Computed values

crystal	system	method	remark	result
shorted FeCAP made of (001)-oriented Pca21 ZrO₂ and Mo(110) electrodes	8 cation planes thick, bcc Mo strained to fit the film, abrupt single-domain model, polarization counted from cubic fluorite, with 1/2 O removed for each outermost cation at its top interface, polarized toward the top interface, at the interface that the polarization points toward	r²SCAN+rVV10	not checked against measurements; the film reconstructed here	areal density of contacts from the film's O to the electrode's Mo 6.3 per nm²; shortest length of contacts from the film's O to the electrode's Mo 2.15 Å; mean length of contacts from the film's O to the electrode's Mo 2.21 Å; areal density of contacts from the film's Zr to the electrode's Mo 28.8 per nm²; shortest length of contacts from the film's Zr to the electrode's Mo 2.70 Å; mean length of contacts from the film's Zr to the electrode's Mo 3.18 Å
shorted FeCAP made of (001)-oriented Pca21 Hf₀.₅Zr₀.₅O₂ and Mo(110) electrodes	8 cation planes thick, ordered alloy, bcc Mo strained to fit the film, abrupt single-domain model, polarization counted from cubic fluorite, with Sr in place of all the outermost cations and 1 O removed for each outermost cation at its top interface, polarized away from the top interface, at the interface that the polarization points away from	r²SCAN+rVV10	not checked against measurements; the film reconstructed here	areal density of contacts from the film's O to the electrode's Mo 11.4 per nm²; shortest length of contacts from the film's O to the electrode's Mo 2.09 Å; mean length of contacts from the film's O to the electrode's Mo 2.14 Å; areal density of contacts from the film's Sr to the electrode's Mo 24.0 per nm²; shortest length of contacts from the film's Sr to the electrode's Mo 3.15 Å; mean length of contacts from the film's Sr to the electrode's Mo 3.73 Å